Computed values

Formula	Space group	Theory	Remark	Theoretical Eg [eV]
ZrNp₂Cs₂Se₆	C2/m	HSE06 hybrid DFT	-	1.05
Ba2GeO2S2	P21/m	HSE06 hybrid DFT	-	4.01
SnCr₃Na₃S₈	R3̄m	HSE06 hybrid DFT	-	2.08
Pm₂PrTl₃Te₆	C2/m	HSE06 hybrid DFT	4f levels left out	0.93
NaReCl6	C2/m	HSE06 hybrid DFT	-	1.08
MnNaCs₂Br₆	P3̄m1	r2SCAN+U+rVV10	-	0.00
PtHgRb₂Br₆	Fm3̄m	HSE06 hybrid DFT	-	0.00
GaIn₂As₃	I4̄m2	HSE06 hybrid DFT	-	0.59
Ni₁₄TiSi	P4/mmm	HSE06 hybrid DFT	-	0.00
TlLa3S6	Cmc21	r2SCAN+rVV10	-	1.89
IrMn₃Nb₂	P6₃/mmc	r2SCAN meta-GGA	-	0.00
Ag₄SrP₂	R3̄m	HSE06 hybrid DFT	-	0.00
C₁₂H₁₇NO₃	P1̄	HSE06 hybrid DFT	-	6.11
Cr₂KSe₄	P2/m	r2SCAN+rVV10	-	0.00
Np₂Cs₃Cl₉	R3̄c	r2SCAN+U	-	2.88
BiSe₂	C2/m	HSE06 hybrid DFT	-	1.03